{"compound": "amorphous HfO2 on amorphous In3GaZn2O8", "system": "O atom (bonded to 1 H at 1.05 Å, 1 Ga at 1.87 Å and 1 In at 2.14 Å; bonded to the added H; 5.9 Å into the amorphous In3GaZn2O8 from the interface) at interstitial H (charge +1; 6.2 Å into the amorphous In3GaZn2O8 from the interface) in a stack", "method": "HSE06 ΔSCF", "remark": "atoms' shifts narrowly missed their lab check; one small model of the interface", "core-level O 1s binding-energy shift (relative to the mean line inside the amorphous In3GaZn2O8 without the defect) [eV]": 1.37}
{"compound": "tetragonal strontium titanate", "system": "Ti-site Cr (Cr_{Ti}), net spin 0 μB at charge +2 and 1 μB at charge +1", "method": "HSE06", "remark": "the same atoms are lower as another defect; depends on the cell's size; may include a distortion of the host itself; such values missed their lab check", "emission width at 0 K (electron capture at charge +2) [eV]": 0.54}
{"compound": "Si2CN4", "space_group": "Aea2", "system": "Cu on Si's site", "method": "r²SCAN", "distance from the Cu atom to its nearest neighbour, C (charge +2) [Å]": 1.90, "displacement of the Cu atom from the lattice site (charge +2) [Å]": 1.54, "distance from the Cu atom to its nearest neighbour, C (charge +1) [Å]": 1.81, "displacement of the Cu atom from the lattice site (charge +1) [Å]": 1.50, "distance from the Cu atom to its nearest neighbour, N (charge 0) [Å]": 1.85, "displacement of the Cu atom from the lattice site (charge 0) [Å]": 0.17}
{"compound": "c-indium oxide", "system": "In-site Tc (Tc_{In}), on the In site with 6 O neighbours at a mean 2.19 Å, net spin 2 μB at charge +2 and 3 μB at charge +1, in a metastable form at charge +1", "method": "r2SCAN + one-dimensional multiphonon theory with HSE06 coupling", "remark": "from an extrapolated curve; other routes probably dominate; such values missed their lab check badly, and real capture can be far faster", "direct multiphonon capture cross-section at 300 K (electron capture at charge +2) [cm²]": 1.1e-18}
{"compound": "γ-InSe (R3m) with P on 3.12% of the Se sites (5.3×10²⁰ cm⁻³)", "system": "bulk layered crystal, periodic array of neutral dopants, site beside 3 In (in its layer's lower half, along z), at the undoped r2SCAN+rVV10 lattice, site symmetry 3m, no spin-orbit coupling", "method": "r2SCAN on r2SCAN+rVV10 geometries", "remark": "the same calculation in HSE06 missed its lab check; another form is close in energy, and other methods may prefer it", "calculated change in the band gap on doping (between the host-like band edges) [eV]": -0.072}
{"compound": "uncovered (110) surface of SnO2 with the rutile structure", "system": "ordered monolayer of the phosphonic acid C6H7O3P (R-PO(OH)2 → RPO3H* + H*, R = phenyl, H* on a surface anion), 4.66 molecules per nm², 2 per cell", "method": "rev-vdW-DF2", "remark": "this kind of calculation missed its lab check; sensitive to the slab's thickness; such changes were mostly too negative; not every molecule is bonded to the surface; protons moved, so the layer isn't quite the equation's product", "change in work function on coating (the step in the vacuum level, with no band bending) [eV]": -2.41}
{"compound": "a single Ru adatom on two layers of pseudomorphic Mo on Ru(0001)", "method": "r2SCAN+rVV10", "remark": "a lower site may have been missed; the adatom is partly embedded, or the surface buckles under it; the added element's arrangement is assumed", "distance to the nearest Mo atom (at its lowest site) [Å]": 2.35, "height above the clean surface's outermost atom (at its lowest site) [Å]": 1.76, "Bader charge (at its lowest site) [e]": -0.53, "magnitude of its Hirshfeld spin moment (at its lowest site) [μB]": 0.00}
{"compound": "reaction CHC(O)O* + O* → CC(O)O* + OH* on the Rh(100) surface", "method": "r2SCAN+rVV10//rev-vdW-DF2", "remark": "the same calculation in rev-vdW-DF2 missed its lab check", "activation barrier from the separately adsorbed reactants [eV]": 0.92}
{"compound": "gaseous HfCp", "system": "name: (cyclopentadienyl)hafnium", "method": "binary-encounter-Bethe (BEB) theory on G0W0 levels//ωB97X-D3(BJ)", "remark": "not checked against measurements", "total electron-impact ionization cross section at 50 eV [Å²]": 18.7, "total electron-impact ionization cross section at 70 eV [Å²]": 18.8, "total electron-impact ionization cross section at 100 eV [Å²]": 17.6, "total electron-impact ionization cross section at 200 eV [Å²]": 13.4, "total electron-impact ionization cross section at 500 eV [Å²]": 7.66, "total electron-impact ionization cross section at 1000 eV [Å²]": 4.60}
{"compound": "CdSe", "space_group": "P63mc", "system": "Ga on Cd's site at the I2 stacking fault on (0001), charge +1, relative to its site in the bulk on the polar fault's lower-energy side", "method": "PBEsol on rescaled r2SCAN geometries (VASP)", "remark": "not checked against measurements; uncertain by about 0.01 eV from the potential step across the fault", "site energy (0.4 Å from the fault's middle towards the cation face, in cubic stacking) [eV]": 0.019, "site energy (3.1 Å from the fault's middle towards the anion face, in cubic stacking) [eV]": -0.004}
{"compound": "bond scission of adsorbed CH3CO that gives CH2CO* and H* on platinum (111)", "method": "rev-vdW-DF2", "remark": "not checked against measurements", "reaction energy (each species adsorbed separately) [eV]": 0.00}
{"compound": "product complex of the gas-phase ligand exchange AlF3 + Al(N(CH3)2)3 → Al(N(CH3)2)F2 + Al(N(CH3)2)2F", "system": "singlet", "method": "PW6B95-D3(BJ)//ωB97X-D3(BJ)", "remark": "not checked against measurements", "enthalpy at 298 K relative to the separated reactants [kJ/mol]": -296.6}
{"compound": "bare cubic TaN(100), distorted", "system": "F atom (bonded to Si) of intact adsorbed SiF4, coverage 0.65 per nm²", "method": "RPBE ΔSCF on r2SCAN+rVV10 geometries", "remark": "its lab check passed, but had no case like this; the thin slab distorts; the surface is metastable, as it has a lower form; partly dissociated, with a bond stretched by over 18%; the slab is probably too thin, so it may be 0.4 eV off", "core-level F 1s binding energy (from the Fermi level, calibrated to one measured line) [eV]": 685.98}
{"compound": "perovskite SrZrO3 with 1 La for Sr and 1 N for O in 8 formula units", "system": "lowest arrangement found, stress-free, space group Pm", "method": "r2SCAN+rVV10", "remark": "not checked against measurements", "largest displacement of O from its ideal site [Å]": 0.52, "largest displacement of N from its ideal site [Å]": 0.55}
{"compound": "reaction Ni(tmeda)Cl2* + Al* → Ni(tmeda)Cl* + AlCl* on Al-terminated NiAl(100)", "system": "tmeda: tetramethylethylenediamine", "method": "RPBE//rev-vdW-DF2", "remark": "this method puts whole depositions too far uphill", "reaction energy (each species adsorbed separately) [eV]": -0.39}
{"compound": "aluminum nitride", "system": "Si–C defect pair (Si_{Al}–C_{N}), charge +1, spin 1/2, about Cs symmetry, nucleus: Al with 3 N at 1.86 to 1.87 Å and 1 C at 2.11 Å, 2.11 Å from the atom with the most spin", "method": "DD-PBE0 on HSE06 geometries", "quadrupole coupling eQVzz/h of ²⁷Al [MHz]": 14.0, "net spin on the atom (in its Voronoi cell) [electrons]": 0.076}
{"compound": "low-cristobalite SiO2(101) (single-silanol coverage: 4.9 nm⁻²)", "system": "band of the Hf-N stretch of N bonded to two C and Hf (mixed with the N-C stretch of CH2 bonded to C and N; the 2nd highest in wavenumber of 3 such; one mode per cell) at the reacting site after the step O-H* + Hf(NEtMe)4 → O-Hf(NEtMe)3* + HNEtMe, 1.6 nm² cell", "method": "r2SCAN+rVV10", "remark": "the product may have lower forms", "mean length of the stretching bonds [Å]": 2.038, "Cartesian force constant between the bond's two atoms (along the bond) [eV/Å²]": 17.2, "share of the named motion in the band [%]": 34}
{"compound": "disilicon dinitride oxide(110) surface", "space_group": "Cmc21", "system": "sinoite structure, axes c < b < a, 18.7 Å slab, relaxed in the 1×1 cell, cut between atomic planes 1.47 Å apart, with N outermost on both sides", "method": "r²SCAN", "remark": "may be a surface state", "depth of the highest filled level below the vacuum level [eV]": 6.94}
{"compound": "Si-terminated HfSi(210) slab with SiHI3 adsorbed (bulk axes b < c < a)", "method": "detailed balance with unit sticking on optB88-vdW//rev-vdW-DF2", "remark": "the same calculation in rev-vdW-DF2 missed its lab check on binding energies; an adsorbate has partly split; some starts fell apart, so it may be short-lived", "log10 of the desorption rate constant in s⁻¹ (200 °C)": -9.4, "log10 of the desorption rate constant in s⁻¹ (300 °C)": -4.9, "log10 of the desorption rate constant in s⁻¹ (400 °C)": -1.7}
{"compound": "F-43m ZnTe containing 2.8×10²⁰ cm⁻³ of N_Te defects (1.56% of Te sites)", "system": "periodic array of neutral dopants, at the undoped r2SCAN+rVV10 lattice, no spin-orbit coupling", "method": "LAK on r2SCAN geometries", "remark": "not checked against measurements", "shift of the valence band edge on doping (aligned at the host's cores) [eV]": -0.002, "spectral weight kept by the valence band edge [%]": 97, "share of the valence band edge on N [%]": 0.8}
{"compound": "amorphous InGaZnO4 with a low mass density of 5.24 g cm⁻³", "system": "O atom (bonded to 4 In; 3.48 Å from the defect) at interstitial H (charge -1; as a hydroxyl; nearest metals Zn at 2.6 Å, In at 2.7 Å, Ga at 3.4 Å, Ga at 3.5 Å and Zn at 3.6 Å)", "method": "HSE06 on r2SCAN geometries", "remark": "such values missed their lab check; a learned potential made the glass; metals trap two of the electrons, and in HSE06 such forms are almost never as stable as charge +1; includes a lasting rearrangement of the glass", "quadrupole coupling C_Q of ¹⁷O [MHz]": 2.44}
{"compound": "the reaction SiHC(CH3)(NCH3)2* → SiC(CH3)(NCH3)2* + H* on Ni(111)", "method": "optB88-vdW//rev-vdW-DF2", "remark": "the same calculation in rev-vdW-DF2 missed its lab check; the saddle is mainly another motion than the bond's breaking; further bonds break past the saddle", "activation barrier from the adsorbed reactant [eV]": 0.09}
{"compound": "amorphous SiOₓ with x = 1.75 (modelled as Si40O70)", "system": "reaction Si-Si + NH3 → Si-NH2 + H-Si of one molecule with one Si-Si bond, at one 2.37 Å bond picked for a low transition state, with the attacked Si bonded to 2 O and 2 Si, and the leaving Si to 3 O and 1 Si at angles of 103°, 112° and 117° to the bond, at the transition state", "method": "r2SCAN+rVV10", "remark": "the glass is a bond-switching model; other bonds change too", "imaginary wavenumber with the rest of the glass held still [cm-1]": 1151, "distance from the attacked Si to the leaving Si [Å]": 2.67, "distance from the attacked Si to the molecule's N [Å]": 1.89, "distance from the molecule's N to the transferred H [Å]": 1.47, "distance from the leaving Si to the transferred H [Å]": 1.68}
{"compound": "cubic SrTiO3 (Pm-3m) doped with Y on 3.7% of the Sr sites (6.2×10²⁰ cm⁻³)", "system": "periodic array of neutral dopants, at the undoped r2SCAN lattice, no spin-orbit coupling", "method": "LAK on r2SCAN geometries", "remark": "not checked against measurements; forms that distort the whole host were lower", "shift of the valence band edge on doping (aligned at the host's cores) [eV]": -0.024, "spectral weight kept by the valence band edge [%]": 99, "share of the valence band edge on Y [%]": 0.1, "shift of the conduction band edge on doping (aligned at the host's cores) [eV]": 0.039, "spectral weight kept by the conduction band edge [%]": 100, "share of the conduction band edge on Y [%]": 0.2}
{"compound": "amorphous oxide with a metal composition of In:Ga:Zn = 3:2:1", "system": "In atom (bonded to 5 O; 3.85 Å from the defect) at an O vacancy (charge 0; the missing O was bonded to 2 In, 1 Ga and 1 Zn; nearest metals Ga at 1.5 Å, In at 2.1 Å, In at 2.6 Å, Zn at 2.9 Å and Zn at 3.0 Å)", "method": "HSE06 on r2SCAN geometries", "remark": "such values missed their lab check, which had only other elements; a learned potential made the glass", "quadrupole coupling C_Q of ¹¹⁵In [MHz]": 201}
{"compound": "ferroelectric Pca2_1 HfO2(001) film sandwiched between Ti-terminated TiN(111) electrodes under short-circuit conditions", "system": "8 cation planes thick, rock-salt TiN strained to fit the film, abrupt single-domain model, polarization counted from cubic fluorite, with 1 O removed for each outermost cation at its top interface, at the bottom electrode", "method": "LDA on r2SCAN+rVV10 geometries", "remark": "the same calculation in r2SCAN+rVV10 missed its lab check; electrons in the film probably pin an interface's barrier; includes any change in the interface's bonding", "change in the electron barrier on polarization switching (pointing away from the electrode minus toward it) [eV]": -0.25}
{"compound": "HfSiO4", "space_group": "I41/amd", "system": "Ti on Hf's site, net spin 1 μB at charge +1 and 0 μB at charge 0", "method": "DD-r2SCAN", "transition level above valence band (+1/0) [eV]": 0.85, "transition level below conduction band (+1/0) [eV]": 7.74}
{"compound": "Si(100)-(2×1), with one H on each dimer atom", "system": "band of the C-C stretch of CH bonded to two C and Ru (the lower in wavenumber of 2 such; one mode per cell) at the reacting site after the step Si-H* + RuCp2 → Si-Ru(C5H5)* + CpH, 1.2 nm² cell", "method": "rev-vdW-DF2", "remark": "not checked against measurements; the product may have lower forms", "infrared intensity (per cell, field normal to the surface) [km/mol]": 2.9}
{"compound": "aqueous cleavage of the Si-O bond of Si(OH)3-OPO(OH)2 (a cluster model of phosphosilicate glass) by HF with H3PO4", "system": "3 further explicit waters, etchant at 1 mol/L, its parts already together, associative path", "method": "ωB97M-V/SMD//B3LYP-D4", "remark": "this method missed its lab check", "Gibbs energy barrier at 25 °C (largest rise from the reactants or any minimum reached first) [kJ/mol]": 43.5, "log10 of the Eyring rate per bond in s⁻¹ (25 °C, 1 mol/L of preassociated etchant)": 5.2}
{"compound": "aqueous cleavage of the Si-Sb bond of SiH2(OH)-SbH2 (a cluster model of antimony-doped silicon) by F⁻ with NH4⁺", "system": "3 further explicit waters, etchant at 1 mol/L, its parts already together, associative path", "method": "r2SCAN-D4/SMD//B3LYP-D4", "remark": "this method missed its lab check; the change with temperature is unreliable; the vibrations don't confirm a saddle", "log10 of the Eyring rate per bond in s⁻¹ (80 °C, 1 mol/L of preassociated etchant)": 5.3}
{"compound": "reactant complex of the gas-phase protolysis Ti(N(CH3)2)4 + CH3CH(CH3)OH → Ti(CH3CH(CH3)O)(N(CH3)2)3 + HN(CH3)2", "system": "singlet", "method": "ωB97M-V//ωB97X-D3(BJ)", "remark": "not checked against measurements", "enthalpy at 298 K relative to the separated reactants [kJ/mol]": -31.0}
{"compound": "ordered Hf0.5Zr0.5O2", "space_group": "Pc", "system": "vacancy–Si defect pair (Vac_{O}–Si_{Hf}), polar orthorhombic phase, Hf and Zr in alternate (001) planes, charge +1, spin 1/2, on the O site with 2 Hf and 2 Zr at a mean 2.19 Å, about C1 symmetry, nucleus: Zr with 6 O at 2.06 to 2.27 Å, 3.4 Å from the atom with the most spin", "method": "PBEsol on HSE06 geometries", "remark": "not checked against measurements; this charge is never the stable one", "quadrupole coupling eQVzz/h of ⁹¹Zr [MHz]": 47.8}